Computed values

WO(PO4) (P212121) / r²SCAN+U / electron density of states mass 3.8 m_e / effective density of conduction states at 300 K 1.8e+20 per cm³ / distance to the next conduction band of its spin 0.00 eV / distance to the conduction bottom of the other spin 0.63 eV / hole mass 1.6 m_e / hole density of states mass 4.5 m_e